1. gas-phase dissociative electron attachment e⁻ + MoO2Cl(NEt2) → MoO2Cl⁻ + NEt2: r2SCAN-D4//ωB97X-D3(BJ) (remark: not checked against measurements; a ground state's spin is unsure) thermochemical threshold at 0 K 1.30 eV
2. electron-impact fragmentation of Hf(OH)₄ gas into the positive ion Hf(OH)₃⁺ and the negative ion OH⁻: ωB97M-V//ωB97X-D3(BJ) (remark: not checked against measurements) thermochemical threshold at 0 K 10.33 eV
3. BiF₂⁻ + F dissociation channel of electron attachment to an isolated BiF₃ molecule: PBE0-D3(BJ)//ωB97X-D3(BJ) (remark: not checked against measurements; a ground state's spin is unsure) thermochemical threshold at 0 K 2.52 eV
4. electron-impact fragmentation of Ti(NH₂)₄ gas into the positive ion Ti(NH₂)₃⁺ and the negative ion NH₂⁻: r2SCAN-D4//ωB97X-D3(BJ) (remark: not checked against measurements) thermochemical threshold at 0 K 9.30 eV
5. gas-phase ion-pair formation e⁻ + TiF4(NMe3) → TiF3(NMe3)⁺ + F⁻ + e⁻: ωB97M-V//ωB97X-D3(BJ) (remark: not checked against measurements) thermochemical threshold at 0 K 8.73 eV
6. gas-phase dissociative ionization e⁻ + BEtCl2 → BEtCl + Cl⁺ + 2 e⁻: B2GP-PLYP-D3(BJ)//ωB97X-D3(BJ) (remark: not checked against measurements) thermochemical threshold at 0 K 18.04 eV
7. polar dissociation of an isolated SiFBr₃ molecule to SiBr₃⁺ and F⁻ by electron impact: r2SCAN-D4//ωB97X-D3(BJ) (remark: not checked against measurements) thermochemical threshold at 0 K 10.64 eV
8. gas-phase dissociative ionization e⁻ + Cp → C5H4⁺ (SMILES [C]1C=CC=C1) + H + 2 e⁻, parent molecule: cyclopentadienyl radical: ωB97M-V//ωB97X-D3(BJ) (remark: not checked against measurements) thermochemical threshold at 0 K 13.41 eV
9. EI fragmentation Ir(SiH₃)(CO)₄ + e⁻ → [SiH₃]⁺ + Ir(CO)₄ + 2e⁻ (gas phase): B2GP-PLYP-D3(BJ)//ωB97X-D3(BJ) (remark: not checked against measurements) thermochemical threshold at 0 K 11.12 eV
10. gas-phase ion-pair formation e⁻ + WF6(SMe2) → WF5(SMe2)⁺ + F⁻ + e⁻: PBE0-D3(BJ)//ωB97X-D3(BJ) (remark: not checked against measurements) thermochemical threshold at 0 K 8.44 eV
11. the gas-phase dissociative ionization e⁻ + AlCl2(OSiH3) → AlCl2⁺ + SiH3O + 2 e⁻: PBE0-D3(BJ)//ωB97X-D3(BJ) (remark: not checked against measurements) thermochemical threshold at 0 K 13.35 eV
12. ReO₂ + Br⁻ channel of DEA to gaseous ReO₂Br: ωB97M-V//ωB97X-D3(BJ) (remark: not checked against measurements) thermochemical threshold at 0 K 0.84 eV